transition-state theory with Eckart tunneling on PBE0-D3(BJ)//ωB97X-D3(BJ) predicts that the gas-phase protolysis Ru(acac)3 + HI → Ru(acac)2I + Hacac (Hacac: acetylacetone (enol), acac: acetylacetonate) (remark: the same calculation in ωB97M-V missed its lab check on rates) has a log10 of the high-pressure-limit rate constant (cm³ molecule⁻¹ s⁻¹) at 100 °C of -22.3, a log10 of the high-pressure-limit rate constant (cm³ molecule⁻¹ s⁻¹) at 200 °C of -20.6, a log10 of the high-pressure-limit rate constant (cm³ molecule⁻¹ s⁻¹) at 300 °C of -19.5 and a log10 of the high-pressure-limit rate constant (cm³ molecule⁻¹ s⁻¹) at 400 °C of -18.7. transition-state theory with Eckart tunneling on PBE0-D3(BJ)//ωB97X-D3(BJ) predicts that the gas-phase silylation Ti(CH3)Cl3 + Si2Cl6 → Ti(SiCl3)(CH3)Cl2 + SiCl4 (remark: not checked against measurements) has a log10 of the high-pressure-limit rate constant (cm³ molecule⁻¹ s⁻¹) at 100 °C of -44.6, a log10 of the high-pressure-limit rate constant (cm³ molecule⁻¹ s⁻¹) at 200 °C of -38.6, a log10 of the high-pressure-limit rate constant (cm³ molecule⁻¹ s⁻¹) at 300 °C of -34.6 and a log10 of the high-pressure-limit rate constant (cm³ molecule⁻¹ s⁻¹) at 400 °C of -31.7.